DFT results

* Pb3SnTe4 in P4/mmm, free holes: HSE06 with spin–orbit coupling Seebeck coefficient α for a doping density of 1e+18/cm³ at 600 K -12 μV/K, Seebeck coefficient α for a doping density of 1e+19/cm³ at 600 K 128 μV/K, Seebeck coefficient α for a doping density of 1e+20/cm³ at 600 K 165 μV/K, Seebeck coefficient α for a doping density of 1e+21/cm³ at 600 K 73 μV/K
* MoAl3 in C2/m, free holes: r²SCAN with spin–orbit coupling (remark: The undoped crystal's own electrons and holes change the coefficient by 10 μV/K or more up to 10²⁰ per cm³ at 300 K, up to 10²¹ at 600 K and up to 10²¹ at 900 K, and the second set's often at heavier doping and lower temperature too. Those values, of which some even have their sign reversed, hang on the overlap, and on giving electrons and holes the same relaxation time. HSE06 gives these bands a gap of 0.09 eV) Seebeck coefficient α for a doping density of 1e+18/cm³ at 600 K -46 μV/K, Seebeck coefficient α for a doping density of 1e+19/cm³ at 600 K -41 μV/K, Seebeck coefficient α for a doping density of 1e+20/cm³ at 600 K 15 μV/K, Seebeck coefficient α for a doping density of 1e+21/cm³ at 600 K 69 μV/K
* hafnium pentatelluride (HfTe5) in Cmcm, evaluated at temperature T = 300 K: r²SCAN+rVV10 median free path ℓ of the phonons that carry heat 20 nm, median vg (heat carriers) 1.5 km s⁻¹, κ-weighted median phonon relaxation time 13 ps
* Cu2C3S3 in P-1: r²SCAN with spin–orbit coupling (remark: The undoped crystal's own electrons and holes change the coefficient by 10 μV/K or more up to 10²¹ per cm³ at 300 K, up to 10²¹ at 600 K and up to 10²¹ at 900 K, and the second set's often at heavier doping and lower temperature too. Those values, of which some even have their sign reversed, hang on the overlap, and on giving electrons and holes the same relaxation time. r2SCAN can close a real gap. HSE06 gives these bands no gap) intrinsic S(300 K) along the σ_max axis -31 μV/K, intrinsic S(600 K) along the σ_max axis -49 μV/K, intrinsic S(900 K) along the σ_max axis -52 μV/K, 300 K undoped thermopower along the axis of second-highest σ -23 μV/K, 600 K undoped thermopower along the axis of second-highest σ -39 μV/K, 900 K undoped thermopower along the axis of second-highest σ -45 μV/K
* W2C in Pbcn, at 300 K: DFT-r2SCAN (remark: metallic, and in good metals electrons carry most of the heat; the lattice part leaves out scattering by electrons, so may be too high) electron thermal conductivity ke at 300 K (WF law) 22 W/m·K, a-axis lattice thermal conductivity 16 W/m·K, lattice thermal conductivity along the b axis 18 W/m·K, lattice thermal conductivity along the c axis 20 W/m·K [experiment: W2C (phase not stated): thermal conductivity = 29.3 W/(m K), thermal conductivity = 29.33 W/(m K) (298 K)]
* chalcopyrite MgGeSb2: r²SCAN with spin–orbit coupling (remark: The undoped crystal's own electrons and holes change the coefficient by 10 μV/K or more up to 10¹⁸ per cm³ at 600 K and up to 10¹⁹ at 900 K, and the second set's often at heavier doping and lower temperature too. Those values hang on the gap, and on giving electrons and holes the same relaxation time. r2SCAN usually makes a gap too narrow. HSE06 gives these bands a gap of 0.87 eV) number density of carriers of each sign without doping at 300 K 4.6e+13 cm^-3, number density of carriers of each sign without doping at 600 K 8.3e+16 cm^-3, number density of carriers of each sign without doping at 900 K 1.6e+18 cm^-3
* barium nickel vanadate (BaNi2V2O8) in R-3: PBEsol+U electronic contribution to the dielectric constant 4.53, ε_ion 7.15, refraction index 2.13, optical birefringence 0.061, sub-gap reflectivity R 0.130, electronic polarizability 21.0 Å³ per formula unit
* NiP2O6 in C2/c, at 600 K: r²SCAN+U phonon thermal conductivity (κph) 4.0 W/m·K, isotope-pure lattice thermal conductivity (LTC) 4.0 W/m·K, phonon thermal conductivity for a grain size of 100 nm 3.5 W/m·K, lattice thermal diffusivity 1.3 mm²/s, volumetric heat capacity at constant volume 3.16 MJ/(m³ K), heat-capacity-weighted relative anharmonic linewidth (% of phonon frequency) 3.2